Calculated properties

PBEsol gives the point defect Nb$_{\mathrm{Ca}}$ in cubic inverse perovskite Ca$_{3}$GeO (1/21 substitution) a net spin moment of the cell of 3.005 μB and a largest spin moment on one atom of 1.405 μB.

PBEsol gives a neutral La-on-Ga antisite in LaScGa2 (space group P4/mmm) (32-atom cell) a density of states within about 0.4 eV of the Fermi level of 0.718 states/eV per atom.

HSEsol gives a (110) film of TiNiCuAl (about 8 Å thick, with Ir for the outermost Al) a density of states within about 0.2 eV of the Fermi level of 0.532 states/eV per atom.

OFR2 gives ScZr2Al3 (space group Imma) a density of states within about 0.4 eV of the Fermi level of 0.744 states/eV per atom.

HSE06 gives the (11-20) facet of Sc$_{2}$SiS (space group R-3m) (3.7 Å thick) a calculated band gap of 0.8 eV.

r2SCAN+D3(BJ) predicts that In substituting for Pt (next to 3 Se and 3 Te) in Pt5Se6Te4 (space group P-3m1) (1 in 20) has a lattice constant a of 3.876 Å, a lattice constant c of 25.81 Å, a mean distance from the doped site to its 6 nearest neighbours of 2.795 Å and a change in volume per atom of 0.764 %.

vdW-DF2 predicts that the (110) facet of CrMnAl$_{2}$ (space group P4mm) (8.2 Å thick) has a density of states within about 0.2 eV of the Fermi level of 0.542 states/eV per atom.

PBEsol gives the (110) facet of low-cristobalite AlPO$_{4}$ (5.1 Å thick) a surface energy of 0.6 J/m2.

r2SCAN+D3(BJ) gives Ti$_{2}$Mo$_{3}$S$_{10}$ (space group Cm) a volume of 18 Å³/atom.

r2SCAN+D3(BJ) predicts that the point defect V$_{\mathrm{P}}^{×}$ in Sr$_{2}$CuP$_{2}$O$_{8}$ (space group C2/m) (26 atoms per supercell) (remark: not the ground state) has a net spin moment of the cell of 3 μB and a largest spin moment on one atom of 0.918 μB.

LDA gives the (100) facet of Rb$_{2}$SrSnTe$_{4}$ (space group I-42m) (13.0 Å thick) (remark: doubtful: it includes the strain energy of another functional's geometry) a surface energy of 0.3 J/m2.

BEEF-vdW gives the (11-20) facet of ScZrN$_{2}$ (space group R-3m) (11.2 Å thick) (remark: doubtful: it includes the strain energy of another functional's geometry) a surface energy of 2.7 J/m2.